orthorhombic Re2RuPtSi2 (space group Pmn21) (+0.8% biaxial strain in the (010) plane) was studied in DFT-PBEsol, where its density of states N(E) averaged over approximately E_F ± 0.4 eV equals 0.574 states/eV per atom. orthorhombic MnFeAu2 (space group Pmmm) was studied in DFT-PBE, where its density of states N(E) averaged over approximately E_F ± 0.4 eV equals 0.858 states/eV per atom and its largest atomic spin magnetic moment equals 3.629 μB. Within r2SCAN+D3(BJ)-ATM, δ-MoN (space group P63mc) (-3% uniaxial strain along [0001], other dimensions held) (remark: doubtful: the average over energy may be far from the value at the Fermi level itself, and can even change the other way) is found to have a density of states N(E) averaged over approximately E_F ± 0.4 eV of 0.344 states/eV per atom. Pt5SSe5Te4 (space group P3m1) was studied in optB86b-vdW (remark: doubtful: the average over energy may be far from the value at the Fermi level itself, and can even change the other way), where its density of states N(E) averaged over approximately E_F ± 0.4 eV equals 0.330 states/eV per atom. Within RPBE+SOC, cubic Y2C3 (space group I-43d) is found to have a density of states N(E) averaged over approximately E_F ± 0.4 eV of 0.359 states/eV per atom. Within DFT (LDA), Ti3Cu2Al (space group Pmmn) (+0.8% uniaxial strain along [010]) is found to have a density of states N(E) averaged over approximately E_F ± 0.4 eV of 0.636 states/eV per atom, a strain energy of 0.179 meV atom⁻¹ and a σ (uniaxial, tension positive) of 0.703 GPa. trigonal Ag5SnPbO6 (space group P312) (-2.25% uniaxial strain along [11-20]) was studied in DFT-PBE, where its density of states N(E) averaged over approximately E_F ± 0.4 eV equals 0.124 states/eV per atom, its strain energy equals 1.837 meV atom⁻¹ and its σ (uniaxial, tension positive) equals -1.758 GPa. monoclinic TiNb5W2C4 (space group Pm) was studied in DFT-PBEsol, where its density of states N(E) averaged over approximately E_F ± 0.4 eV equals 0.431 states/eV per atom. trigonal W2Nb2SSe7 (space group P3m1) was studied in PBE+D3(BJ) (remark: doubtful), where its density of states N(E) averaged over approximately E_F ± 0.4 eV equals 0.387 states/eV per atom. Within DFT (r2SCAN), Si5GeP8 (space group Pm) (+3% biaxial strain in the (010) plane) is found to have a density of states N(E) averaged over approximately E_F ± 0.4 eV of 0.144 states/eV per atom. Within MS2, orthorhombic InHgO (space group Cmme) is found to have a density of states N(E) averaged over approximately E_F ± 0.4 eV of 0.340 states/eV per atom. Within DFT (LDA), WTiMo2Te8 (space group Pm) (+4.5% biaxial strain in the (010) plane) is found to have a density of states N(E) averaged over approximately E_F ± 0.4 eV of 0.500 states/eV per atom. cubic Ti2C was studied in DFT (LDA), where its density of states N(E) averaged over approximately E_F ± 0.4 eV equals 0.530 states/eV per atom. Within DFT-PBE, Fe3Pt3PdNi5 (space group Pm) (+1.5% uniaxial strain along [100]) is found to have a density of states N(E) averaged over approximately E_F ± 0.4 eV of 0.941 states/eV per atom, a spin polarization P close to the Fermi level of -54.32 %, a largest atomic spin magnetic moment of 3.088 μB, a strain energy of 1.819 meV atom⁻¹ and a σ (uniaxial, tension positive) of 3.058 GPa. cubic MnGa4 (space group Im-3m) (+1.2% biaxial strain in the (001) plane) was studied in DFT (r2SCAN) (remark: doubtful), where its density of states N(E) averaged over approximately E_F ± 0.4 eV equals 0.243 states/eV per atom and its strain energy equals 2.733 meV atom⁻¹. trigonal Ta3Si3CGe5 (space group P3m1) was studied in optB88-vdW, where its density of states N(E) averaged over approximately E_F ± 0.4 eV equals 0.656 states/eV per atom. tetragonal PbPt2S2Te (space group P-4m2) was studied in DFT-PBE (remark: doubtful), where its density of states N(E) averaged over approximately E_F ± 0.4 eV equals 0.268 states/eV per atom. Within DFT (LDA), α-SnO (space group P4/nmm) is found to have a density of states N(E) averaged over approximately E_F ± 0.4 eV of 0.061 states/eV per atom. Within DFT (r2SCAN), monoclinic Zr2MoSnTe8 (space group P2/m) is found to have a density of states N(E) averaged over approximately E_F ± 0.4 eV of 0.445 states/eV per atom, a spin polarization P close to the Fermi level of 24.70 % and a largest atomic spin magnetic moment of 1.768 μB. trigonal Ti3V3Al2C4 (space group P3m1) was studied in DFT (r2SCAN), where its density of states N(E) averaged over approximately E_F ± 0.4 eV equals 0.367 states/eV per atom. W5Si3 (space group I4/mcm) was studied in DFT-PBE, where its density of states N(E) averaged over approximately E_F ± 0.4 eV equals 0.555 states/eV per atom. monoclinic HfZrTa3NbC6 (space group Cm) was studied in DFT (LDA), where its density of states N(E) averaged over approximately E_F ± 0.4 eV equals 0.305 states/eV per atom. Within DFT-PBE, tetragonal Sc3P2 (space group P4/m) is found to have a density of states N(E) averaged over approximately E_F ± 0.4 eV of 0.842 states/eV per atom. Within AM05, tetragonal LiPbTiH6 (space group P4/nmm) is found to have a density of states N(E) averaged over approximately E_F ± 0.4 eV of 0.329 states/eV per atom, a spin polarization P close to the Fermi level of 60.76 % and a largest atomic spin magnetic moment of 0.563 μB.